Relaxed structures from a DFT study of Nb on Ir's site at the 1/2⟨110⟩ 60° dislocation in Ir (Fm-3m)

They can include metastable forms and reference structures, such as a clean host or a free molecule. Learned potentials proposed many of the starting structures, and made any amorphous part.

The defect in the dipole's cell (Ir629Nb), relaxed in PBEsol with the first 423 atoms held:
630
Lattice="41.2196 0 -0.6772 1.2199 26.5685 0.7014 0 0 8.1259" pbc="T T T"
Ir 29.19 1.041 -0.292
Ir 24.336 1.26 -0.314
Ir 30.854 3.17 -0.224
Ir 26.027 3.374 -0.24
Ir 32.51 5.323 -0.163
Ir 27.737 5.492 -0.171
Ir 22.82 5.698 -0.175
Ir 37.247 5.254 -0.142
Ir 34.148 7.5 -0.118
Ir 38.822 7.468 -0.115
Ir 29.502 7.641 -0.119
Ir 24.94 7.872 -0.109
Ir 20.484 8.04 -0.073
Ir 35.735 9.694 -0.085
Ir 40.367 9.702 -0.11
Ir 31.114 9.81 -0.072
Ir 26.536 10.019 -0.053
Ir 16.011 7.983 0.024
Ir 21.998 10.23 -0.01
Ir 32.693 11.983 -0.032
Ir 28.119 12.183 -0.007
Ir 23.564 12.403 0.025
Ir 29.71 14.351 0.036
Ir 17.475 10.246 0.074
Ir 19.005 12.484 0.07
Ir 25.146 14.57 0.064
Ir 15.953 14.682 0.139
Ir 20.551 14.695 0.09
Ir 26.728 16.74 0.107
Ir 22.118 16.889 0.12
Ir 12.946 10.178 0.213
Ir 14.444 12.432 0.158
Ir 11.351 14.57 0.23
Ir 28.342 18.902 0.157
Ir 23.715 19.074 0.159
Ir 25.382 21.24 0.206
Ir 11.497 7.925 0.259
Ir 9.859 12.287 0.304
Ir 27.056 23.379 0.269
Ir 28.732 25.497 0.338
Ir 23.893 25.694 0.313
Ir 8.376 9.992 0.387
Ir 2.274 7.549 0.544
Ir 6.922 7.704 0.468
Ir 3.773 9.811 0.503
Ir 3.997 3.19 0.607
Ir 0.762 5.301 0.563
Ir 5.506 5.436 0.586
Ir 7.292 1.122 0.678
Ir 8.803 3.365 0.669
Ir 10.305 5.602 0.677
Ir 12.145 1.304 0.775
Ir 17.028 1.386 0.948
Ir 13.699 3.519 0.879
Ir 21.9 1.357 1.022
Ir 18.641 3.585 1.041
Ir 26.766 1.15 1.052
Ir 28.447 3.265 1.122
Ir 23.597 3.489 1.104
Ir 15.245 5.711 1.092
Ir 34.88 5.274 1.2
Ir 39.614 5.263 1.228
Ir 30.131 5.398 1.186
Ir 25.317 5.599 1.183
Ir 20.22 5.746 1.175
Ir 36.484 7.469 1.239
Ir 41.159 7.496 1.235
Ir 31.819 7.558 1.235
Ir 27.206 7.746 1.238
Ir 18.258 8.008 1.315
Ir 22.705 7.995 1.259
Ir 33.421 9.737 1.276
Ir 38.051 9.682 1.26
Ir 28.818 9.905 1.289
Ir 24.265 10.141 1.319
Ir 30.401 12.073 1.334
Ir 19.733 10.259 1.379
Ir 25.842 12.299 1.363
Ir 21.284 12.469 1.398
Ir 27.432 14.466 1.405
Ir 22.851 14.649 1.43
Ir 13.752 7.978 1.495
Ir 15.216 10.219 1.49
Ir 16.726 12.467 1.462
Ir 13.652 14.636 1.533
Ir 18.251 14.704 1.465
Ir 29.015 16.632 1.451
Ir 24.428 16.827 1.468
Ir 15.171 16.891 1.512
Ir 19.802 16.921 1.481
Ir 12.038 19.034 1.535
Ir 26.037 19 1.513
Ir 16.707 19.131 1.51
Ir 21.382 19.122 1.511
Ir 13.537 21.285 1.504
Ir 18.272 21.353 1.531
Ir 10.291 23.387 1.456
Ir 15.081 23.522 1.514
Ir 11.82 25.629 1.454
Ir 12.154 12.372 1.579
Ir 9.054 14.484 1.645
Ir 10.546 16.768 1.584
Ir 27.77 21.151 1.564
Ir 23.007 21.306 1.554
Ir 29.471 23.274 1.63
Ir 24.653 23.467 1.613
Ir 19.867 23.557 1.579
Ir 16.652 25.742 1.564
Ir 21.483 25.749 1.647
Ir 9.222 7.81 1.74
Ir 10.664 10.097 1.656
Ir 7.565 12.187 1.735
Ir 26.309 25.604 1.682
Ir 6.079 9.893 1.807
Ir 3.131 5.362 1.928
Ir 4.603 7.618 1.871
Ir 1.461 9.747 1.895
Ir 6.399 3.274 1.99
Ir 7.892 5.521 1.958
Ir 9.719 1.218 2.072
Ir 11.224 3.461 2.081
Ir 14.583 1.353 2.225
Ir 19.468 1.397 2.347
Ir 16.165 3.555 2.34
Ir 12.782 5.647 2.277
Ir 29.19 1.041 2.416
Ir 24.336 1.26 2.395
Ir 21.138 3.581 2.435
Ir 30.854 3.17 2.485
Ir 26.027 3.374 2.469
Ir 32.51 5.323 2.546
Ir 27.737 5.492 2.538
Ir 17.706 5.741 2.507
Ir 22.82 5.698 2.534
Ir 37.247 5.254 2.567
Ir 34.148 7.5 2.59
Ir 38.822 7.468 2.594
Ir 29.502 7.641 2.589
Ir 24.94 7.872 2.6
Ir 20.484 8.04 2.636
Ir 35.735 9.694 2.624
Ir 40.367 9.702 2.598
Ir 31.114 9.81 2.636
Ir 16.011 7.983 2.732
Ir 26.536 10.019 2.656
Ir 21.998 10.23 2.698
Ir 32.693 11.983 2.677
Ir 28.119 12.183 2.702
Ir 23.564 12.403 2.733
Ir 29.71 14.351 2.745
Ir 17.475 10.246 2.783
Ir 19.005 12.484 2.778
Ir 25.146 14.57 2.772
Ir 15.953 14.682 2.848
Ir 20.551 14.695 2.799
Ir 26.728 16.74 2.816
Ir 17.486 16.921 2.847
Ir 22.118 16.889 2.828
Ir 11.166 21.22 2.848
Ir 12.688 23.464 2.837
Ir 9.407 25.544 2.772
Ir 12.946 10.178 2.922
Ir 14.444 12.432 2.867
Ir 11.351 14.57 2.938
Ir 12.857 16.839 2.896
Ir 28.342 18.902 2.866
Ir 9.711 18.96 2.923
Ir 14.371 19.093 2.871
Ir 19.045 19.142 2.863
Ir 23.715 19.074 2.867
Ir 25.382 21.24 2.915
Ir 15.905 21.333 2.87
Ir 20.639 21.343 2.898
Ir 17.475 23.554 2.904
Ir 14.233 25.7 2.857
Ir 11.497 7.925 2.968
Ir 9.859 12.287 3.013
Ir 27.056 23.379 2.977
Ir 22.258 23.529 2.953
Ir 28.732 25.497 3.046
Ir 23.893 25.694 3.022
Ir 19.07 25.762 2.969
Ir 8.376 9.992 3.096
Ir 6.922 7.704 3.177
Ir 3.773 9.811 3.212
Ir 3.997 3.19 3.316
Ir 0.762 5.301 3.272
Ir 5.506 5.436 3.295
Ir 2.274 7.549 3.253
Ir 7.292 1.122 3.386
Ir 8.803 3.365 3.377
Ir 10.305 5.602 3.386
Ir 12.145 1.304 3.484
Ir 13.699 3.519 3.587
Ir 17.028 1.386 3.657
Ir 21.9 1.357 3.731
Ir 18.641 3.585 3.749
Ir 26.766 1.15 3.761
Ir 28.447 3.265 3.831
Ir 23.597 3.489 3.813
Ir 15.245 5.711 3.801
Ir 34.88 5.274 3.908
Ir 39.614 5.263 3.937
Ir 30.131 5.398 3.894
Ir 25.317 5.599 3.892
Ir 20.22 5.746 3.883
Ir 36.484 7.469 3.947
Ir 41.159 7.496 3.944
Ir 31.819 7.558 3.943
Ir 27.206 7.746 3.947
Ir 18.258 8.008 4.023
Ir 22.705 7.995 3.968
Ir 33.421 9.737 3.985
Ir 38.051 9.682 3.968
Ir 28.818 9.905 3.998
Ir 24.265 10.141 4.028
Ir 30.401 12.073 4.043
Ir 19.733 10.259 4.088
Ir 25.842 12.299 4.071
Ir 21.284 12.469 4.106
Ir 27.432 14.466 4.114
Ir 22.851 14.649 4.139
Ir 13.752 7.978 4.203
Ir 15.216 10.219 4.199
Ir 16.726 12.467 4.17
Ir 13.652 14.636 4.241
Ir 18.251 14.704 4.174
Ir 29.015 16.632 4.16
Ir 24.428 16.827 4.177
Ir 15.171 16.891 4.221
Ir 19.802 16.921 4.19
Ir 12.038 19.034 4.244
Ir 26.037 19 4.222
Ir 16.707 19.132 4.218
Ir 21.382 19.122 4.219
Ir 13.537 21.285 4.213
Ir 18.272 21.353 4.239
Ir 10.291 23.387 4.164
Ir 15.081 23.522 4.222
Ir 11.82 25.629 4.163
Ir 12.154 12.372 4.288
Ir 10.546 16.768 4.292
Ir 27.77 21.151 4.273
Ir 23.007 21.306 4.263
Ir 29.471 23.274 4.339
Ir 24.653 23.467 4.322
Ir 19.867 23.557 4.287
Ir 16.652 25.742 4.273
Ir 9.222 7.81 4.449
Ir 10.664 10.097 4.365
Ir 7.565 12.187 4.444
Ir 9.054 14.484 4.353
Ir 26.309 25.604 4.39
Ir 21.483 25.749 4.355
Ir 6.079 9.893 4.516
Ir 3.131 5.362 4.637
Ir 4.603 7.618 4.579
Ir 1.461 9.747 4.604
Ir 6.399 3.274 4.699
Ir 7.892 5.521 4.667
Ir 9.719 1.218 4.78
Ir 11.224 3.461 4.79
Ir 14.583 1.353 4.933
Ir 16.165 3.555 5.048
Ir 12.782 5.647 4.985
Ir 29.19 1.041 5.125
Ir 24.336 1.26 5.103
Ir 19.468 1.397 5.056
Ir 21.138 3.581 5.144
Ir 30.854 3.17 5.194
Ir 26.027 3.374 5.178
Ir 27.737 5.492 5.246
Ir 17.706 5.741 5.216
Ir 22.82 5.698 5.243
Ir 32.51 5.323 5.254
Ir 37.247 5.254 5.275
Ir 34.148 7.5 5.299
Ir 38.822 7.468 5.302
Ir 29.502 7.641 5.298
Ir 24.94 7.872 5.308
Ir 20.484 8.04 5.344
Ir 35.735 9.694 5.333
Ir 40.367 9.702 5.307
Ir 31.114 9.81 5.345
Ir 16.011 7.983 5.441
Ir 26.536 10.019 5.365
Ir 21.998 10.23 5.407
Ir 32.693 11.983 5.385
Ir 28.119 12.183 5.411
Ir 23.564 12.403 5.442
Ir 17.475 10.246 5.492
Ir 19.005 12.484 5.487
Ir 29.71 14.351 5.454
Ir 25.146 14.57 5.481
Ir 20.551 14.695 5.508
Ir 26.728 16.74 5.525
Ir 22.118 16.889 5.537
Ir 12.688 23.464 5.546
Ir 9.407 25.544 5.481
Ir 12.946 10.178 5.63
Ir 14.444 12.432 5.576
Ir 11.351 14.57 5.647
Ir 15.953 14.682 5.556
Ir 12.857 16.839 5.605
Ir 17.486 16.921 5.556
Ir 28.342 18.902 5.574
Ir 9.711 18.96 5.631
Ir 14.371 19.093 5.58
Ir 19.045 19.142 5.572
Ir 23.715 19.074 5.576
Ir 11.166 21.22 5.557
Ir 25.382 21.24 5.623
Ir 15.905 21.333 5.579
Ir 20.639 21.343 5.607
Ir 17.475 23.554 5.613
Ir 14.233 25.7 5.565
Ir 11.497 7.925 5.676
Ir 9.859 12.287 5.722
Ir 27.056 23.379 5.686
Ir 22.258 23.529 5.662
Ir 23.893 25.694 5.73
Ir 19.07 25.762 5.678
Ir 8.376 9.992 5.804
Ir 28.732 25.497 5.755
Ir 6.922 7.704 5.885
Ir 3.773 9.811 5.921
Ir 3.997 3.19 6.024
Ir 0.762 5.301 5.981
Ir 5.506 5.436 6.003
Ir 2.274 7.549 5.961
Ir 7.292 1.122 6.095
Ir 8.803 3.365 6.086
Ir 10.305 5.602 6.094
Ir 12.145 1.304 6.192
Ir 13.699 3.519 6.296
Ir 17.028 1.386 6.366
Ir 21.9 1.357 6.439
Ir 26.766 1.15 6.47
Ir 28.447 3.265 6.539
Ir 23.597 3.489 6.521
Ir 18.641 3.585 6.458
Ir 15.245 5.711 6.509
Ir 34.88 5.274 6.617
Ir 39.614 5.263 6.645
Ir 30.131 5.398 6.603
Ir 25.317 5.599 6.6
Ir 20.22 5.746 6.592
Ir 36.484 7.469 6.656
Ir 41.159 7.496 6.652
Ir 31.819 7.558 6.652
Ir 27.206 7.746 6.655
Ir 18.258 8.008 6.732
Ir 22.705 7.995 6.677
Ir 33.421 9.737 6.694
Ir 38.051 9.682 6.677
Ir 28.818 9.905 6.707
Ir 24.265 10.141 6.737
Ir 19.733 10.259 6.796
Ir 30.401 12.073 6.752
Ir 25.842 12.299 6.78
Ir 21.284 12.469 6.815
Ir 27.432 14.466 6.823
Ir 22.851 14.649 6.848
Ir 13.752 7.978 6.912
Ir 15.216 10.219 6.908
Ir 16.726 12.467 6.879
Ir 18.251 14.704 6.882
Ir 29.015 16.632 6.869
Ir 24.428 16.827 6.886
Ir 15.171 16.891 6.929
Ir 19.802 16.921 6.899
Ir 26.037 19 6.931
Ir 16.707 19.132 6.927
Ir 21.382 19.122 6.928
Ir 13.537 21.285 6.922
Ir 18.272 21.353 6.948
Ir 10.291 23.387 6.873
Ir 15.081 23.522 6.931
Ir 11.82 25.629 6.871
Ir 12.154 12.372 6.997
Ir 13.652 14.636 6.95
Ir 10.546 16.768 7.001
Ir 12.038 19.034 6.952
Ir 27.77 21.151 6.981
Ir 23.007 21.306 6.971
Ir 29.471 23.274 7.048
Ir 24.653 23.467 7.03
Ir 19.867 23.557 6.996
Ir 16.652 25.742 6.982
Ir 10.664 10.097 7.074
Ir 9.054 14.484 7.062
Ir 26.309 25.604 7.099
Ir 21.483 25.749 7.064
Ir 9.222 7.81 7.158
Ir 6.079 9.893 7.224
Ir 7.565 12.187 7.153
Ir 3.131 5.362 7.346
Ir 4.603 7.618 7.288
Ir 1.461 9.747 7.313
Ir 6.399 3.274 7.407
Ir 7.892 5.521 7.376
Ir 9.719 1.218 7.489
Ir 11.224 3.461 7.498
Ir 14.583 1.353 7.642
Ir 12.782 5.647 7.694
Ir 19.468 1.397 7.765
Ir 16.165 3.555 7.757
Ir 21.138 3.581 7.852
Ir 17.706 5.741 7.925
Ir 9.407 25.544 8.19
Ir 12.857 16.839 8.313
Ir 17.486 16.921 8.265
Ir 9.711 18.96 8.34
Ir 14.371 19.093 8.289
Ir 19.045 19.142 8.28
Ir 11.166 21.22 8.266
Ir 15.905 21.333 8.287
Ir 20.639 21.343 8.316
Ir 12.688 23.464 8.254
Ir 17.475 23.554 8.321
Ir 14.233 25.7 8.274
Ir 22.258 23.529 8.371
Ir 19.07 25.762 8.387
Ir 34.017 0.874 -0.265
Ir 38.842 0.853 -0.206
Ir 35.642 3.059 -0.196
Ir 40.431 3.063 -0.13
Ir 37.293 11.9 -0.064
Ir 38.827 14.131 -0.056
Ir 40.347 16.385 -0.08
Ir 41.825 18.648 -0.056
Ir 34.265 14.157 0.003
Ir 35.824 16.349 0.029
Ir 31.29 16.512 0.082
Ir 37.315 18.566 0.094
Ir 32.867 18.655 0.14
Nb 40.228 20.847 0.237
Ir 35.226 20.877 0.211
Ir 30.172 21.048 0.211
Ir 36.837 23.011 0.327
Ir 31.891 23.164 0.283
Ir 5.27 12.091 0.447
Ir 6.761 14.384 0.36
Ir 3.665 16.477 0.442
Ir 41.736 23.059 0.392
Ir 38.455 25.213 0.414
Ir 33.585 25.289 0.359
Ir 2.174 14.21 0.515
Ir 2.461 0.943 0.611
Ir 0.671 11.951 0.553
Ir 31.606 0.947 1.072
Ir 36.426 0.85 1.109
Ir 33.252 3.099 1.142
Ir 38.034 3.05 1.181
Ir 34.992 11.925 1.309
Ir 39.591 11.911 1.265
Ir 36.546 14.119 1.333
Ir 41.106 14.159 1.251
Ir 38.086 16.338 1.333
Ir 2.166 25.281 1.297
Ir 31.987 14.24 1.375
Ir 33.558 16.405 1.414
Ir 39.529 18.627 1.434
Ir 5.483 23.208 1.409
Ir 6.989 25.454 1.389
Ir 35.092 18.575 1.475
Ir 30.621 18.785 1.506
Ir 4.018 20.961 1.45
Ir 8.797 21.143 1.492
Ir 7.397 18.87 1.623
Ir 37.744 20.843 1.567
Ir 32.62 20.944 1.56
Ir 34.332 23.06 1.644
Ir 5.952 16.579 1.705
Ir 39.296 23.028 1.71
Ir 36.024 25.216 1.737
Ir 31.154 25.39 1.701
Ir 4.468 14.289 1.792
Ir 2.84 18.645 1.85
Ir 40.894 25.24 1.812
Ir 0.046 0.875 1.911
Ir 1.602 3.116 1.936
Ir 2.972 12.011 1.86
Ir 1.383 16.41 1.888
Ir 4.874 1.031 2.001
Ir 34.015 0.877 2.443
Ir 1.458 20.927 2.352
Ir 38.843 0.856 2.502
Ir 35.643 3.055 2.515
Ir 40.431 3.065 2.579
Ir 37.292 11.899 2.645
Ir 40.348 16.362 2.629
Ir 38.826 14.126 2.655
Ir 34.266 14.156 2.711
Ir 35.825 16.351 2.737
Ir 41.803 18.631 2.652
Ir 3.054 23.078 2.714
Ir 4.558 25.348 2.709
Ir 31.29 16.513 2.79
Ir 37.305 18.573 2.811
Ir 32.868 18.656 2.848
Ir 6.418 21.056 2.841
Ir 7.89 23.305 2.789
Ir 35.118 20.874 2.933
Ir 40.216 20.867 2.929
Ir 30.171 21.049 2.919
Ir 8.244 16.681 2.991
Ir 36.809 22.999 3.037
Ir 31.889 23.167 2.99
Ir 6.761 14.383 3.068
Ir 5.104 18.763 3.062
Ir 41.73 23.064 3.099
Ir 38.438 25.231 3.134
Ir 33.587 25.288 3.065
Ir 5.27 12.09 3.156
Ir 2.175 14.209 3.224
Ir 3.666 16.478 3.151
Ir 2.46 0.943 3.32
Ir 0.671 11.952 3.262
Ir 36.426 0.845 3.821
Ir 31.606 0.945 3.781
Ir 33.249 3.098 3.851
Ir 38.033 3.05 3.889
Ir 34.992 11.924 4.017
Ir 39.59 11.91 3.974
Ir 36.546 14.121 4.042
Ir 41.107 14.155 3.963
Ir 38.088 16.345 4.045
Ir 2.127 25.252 3.997
Ir 31.987 14.24 4.084
Ir 33.558 16.404 4.123
Ir 39.543 18.624 4.117
Ir 5.487 23.211 4.118
Ir 6.991 25.455 4.097
Ir 35.089 18.569 4.186
Ir 30.621 18.785 4.214
Ir 4.046 20.957 4.175
Ir 8.795 21.143 4.199
Ir 7.401 18.868 4.33
Ir 37.746 20.847 4.282
Ir 32.611 20.948 4.273
Ir 5.953 16.577 4.413
Ir 39.285 23.031 4.421
Ir 34.32 23.066 4.357
Ir 36.011 25.217 4.446
Ir 31.155 25.391 4.409
Ir 4.469 14.288 4.501
Ir 40.884 25.238 4.519
Ir 0.047 0.873 4.619
Ir 1.601 3.115 4.645
Ir 2.973 12.012 4.569
Ir 1.387 16.412 4.593
Ir 2.834 18.653 4.555
Ir 4.872 1.03 4.709
Ir 1.432 20.937 5.036
Ir 34.014 0.876 5.153
Ir 38.842 0.854 5.213
Ir 35.642 3.056 5.219
Ir 40.43 3.063 5.287
Ir 40.347 16.375 5.338
Ir 37.293 11.9 5.353
Ir 38.826 14.128 5.363
Ir 34.266 14.157 5.42
Ir 35.825 16.349 5.447
Ir 41.803 18.643 5.372
Ir 3.06 23.078 5.421
Ir 4.556 25.347 5.416
Ir 31.29 16.513 5.499
Ir 37.309 18.571 5.509
Ir 7.893 23.306 5.497
Ir 32.868 18.658 5.559
Ir 35.116 20.87 5.616
Ir 30.17 21.049 5.626
Ir 6.425 21.056 5.553
Ir 8.244 16.68 5.701
Ir 40.228 20.886 5.676
Ir 36.803 22.998 5.739
Ir 31.888 23.166 5.7
Ir 6.761 14.384 5.777
Ir 5.104 18.763 5.765
Ir 41.743 23.076 5.822
Ir 38.429 25.232 5.817
Ir 33.587 25.287 5.779
Ir 5.271 12.09 5.865
Ir 2.175 14.209 5.931
Ir 3.667 16.478 5.857
Ir 2.46 0.944 6.027
Ir 0.671 11.953 5.97
Ir 36.426 0.849 6.533
Ir 31.606 0.947 6.49
Ir 38.034 3.049 6.599
Ir 33.251 3.099 6.56
Ir 34.992 11.925 6.725
Ir 39.591 11.911 6.683
Ir 41.106 14.159 6.67
Ir 2.132 25.255 6.71
Ir 36.545 14.119 6.751
Ir 31.987 14.24 6.792
Ir 38.087 16.349 6.759
Ir 33.558 16.405 6.831
Ir 39.539 18.638 6.814
Ir 5.492 23.215 6.826
Ir 6.994 25.457 6.806
Ir 35.093 18.572 6.895
Ir 30.621 18.786 6.924
Ir 4.079 20.954 6.88
Ir 8.798 21.142 6.907
Ir 7.399 18.868 7.04
Ir 37.737 20.85 6.988
Ir 32.612 20.943 6.986
Ir 5.952 16.579 7.124
Ir 39.296 23.037 7.14
Ir 34.328 23.054 7.071
Ir 31.155 25.39 7.119
Ir 4.467 14.289 7.209
Ir 36.019 25.216 7.155
Ir 40.892 25.239 7.23
Ir 0.046 0.873 7.326
Ir 2.972 12.01 7.277
Ir 1.387 16.403 7.294
Ir 2.837 18.65 7.262
Ir 4.874 1.031 7.417
Ir 1.602 3.116 7.354
Ir 1.446 20.935 7.722
Ir 3.052 23.077 8.128
Ir 4.558 25.347 8.122
Ir 7.892 23.305 8.207
Ir 6.431 21.056 8.264
Ir 8.244 16.681 8.409
Ir 5.101 18.769 8.476
